A15 V3Co, Ru dopant on a vanadium site, 1/24 substitution by DFT (r2SCAN) → D(E) averaged from about 0.4 eV below to about 0.4 eV above EF 1.010 states/eV per atom
Si2C [#10], neutral C vacancy (next to 1 C), 24-site supercell by AM05 → D(E) averaged from about 0.4 eV below to about 0.4 eV above EF 0.200 states/eV per atom
aluminum germanide Al6Ge5 [#167], Br dopant on a Ge site (4-fold site), 1/20 substitution by hybrid DFT (HSE06) → calculated largest energy gap near the Fermi level 0.428 eV, calculated occupied-unoccupied gap 0.000 eV
palladium thallium fluoride PdTl2F6 [#225], (110) slab, film 6.0 angstroms in thickness by DFT (r2SCAN) → electron affinity χ 5.4 eV
indium gallium arsenide InGaAs2 [#38], Sn dopant on an As site (next to 1 As and 5 In), 1/24 substitution by PET-OMAD-S (machine-learned potential) → substitution energy 0.4 eV
ZrNbMo2Cr4C4 [I4mm] by OFR2 (remark: doubtful: it includes the strain energy of another functional's geometry) → mixing energy relative to NbMoCr2C2 and ZrMoCr2C2 in the P4mm structure -0.751 meV per atom
Ru-Co-Ni-Al compound RuCo2Ni3Al6 [#25], Ga dopant on a Ni site (next to 8 Al, 5 Ni and 1 Ru), 1/6 substitution by PET-OMat-S (machine-learned potential) → substitution energy 1.7 eV
cadmium mercury zinc selenide Cd2Hg3ZnSe6 [#156], neutral Hg vacancy (site 2 of 3), 36-site supercell by DFT (r2SCAN) (remark: doubtful: the moment doesn't fit the electron count, so bands are partly filled on this k-mesh) → total spin magnetic moment of the cell 0.792 μ_B, max. atomic spin moment ms 0.098 μ_B
wolframite-type MgMoO4, Ga dopant on a Mo site, 1/4 substitution by r2SCAN+D3(BJ) → total spin magnetic moment of the cell 3 μ_B, max. atomic spin moment ms 0.791 μ_B
Ni-Ag-Cu compound NiAgCu2 [#123], neutral Ni antisite on the Cu site, 32-site supercell by DFT (r2SCAN) → mean outward relaxation of the nearest neighbours around the defect -0.010 Å, displacement d_max of the most displaced host atom 0.013 Å
europium ruthenium arsenide EuRu2As2 [#139] by DFT (PBEsol) → volume per atom 18 Å3/atom
Ta-Mo compound Ta3Mo5 [#123] by DFT (r2SCAN) → length of lattice vector a 6.402 Å, unit cell dimension c 3.201 Å
TbNi2Si2 [I4/mmm] by r2SCAN+SOC → net magnetic moment μ 1.2 Bohr magnetons per atom
La-Ir-Pt compound La3IrPt [#12] by DFT (r2SCAN) → D(E) averaged from about 0.2 eV below to about 0.2 eV above EF 0.671 states/eV per atom
barium magnesium antimonide BaMg2Sb2 [#15], neutral interstitial O, relative to the pure elements, supercell of 40 atoms by MACE-MPA-0 (machine-learned potential) → formation enthalpy -2.7 eV
YBiC3N6 [#161] by MACE-MPA-0 (machine-learned potential) → speed of sound (shear waves, polycrystal) 2.361 km s⁻¹, θD from the mean sound velocity 309.6 K
silver zinc gallium telluride AgZnGaTe3 [#8], (010) slab, film 4.3 angstroms in thickness by MACE-MPA-0+D3(BJ) (machine-learned potential) → surface energy σ 0.4 J/m²
strontium gallium antimonide SrGaSb [#62], (010) slab, film 9.7 angstroms in thickness by DFT (r2SCAN) → surface energy σ 0.7 J/m²
SrBe2PAs [I4mm] by DFT (r2SCAN) → formation energy per atom -0.8 eV per atom
mercury aluminum sulfide HgAl2S4 [#82], Cd dopant on an Al site (site 1 of 2), 1/10 substitution by DFT-LDA → total spin magnetic moment of the cell 0.957 μ_B, max. atomic spin moment ms 0.121 μ_B
Mn-Au-Zn compound MnAuZn2 [#119], (100) slab, film 6.0 angstroms in thickness by HSE12s → D(E) averaged from about 0.2 eV below to about 0.2 eV above EF 0.283 states/eV per atom, max. atomic spin moment ms 4.696 μ_B
Y-Rh-Au compound Y2Rh2Au [#127], (100) slab, film 3.6 angstroms in thickness by DFT (PBEsol) → electron work function 3.4 eV
strontium hafnium zirconium oxide Sr4Hf3ZrO12 [#2], As dopant on an O site (site 6 of 6), 1/24 substitution by DFT (r2SCAN) → total spin magnetic moment of the cell 1 μ_B, max. atomic spin moment ms 0.434 μ_B
(010) Ba2SiO4 surface [#11], film 5.7 angstroms in thickness by DFT (r2SCAN) → surface energy σ 0.6 J/m²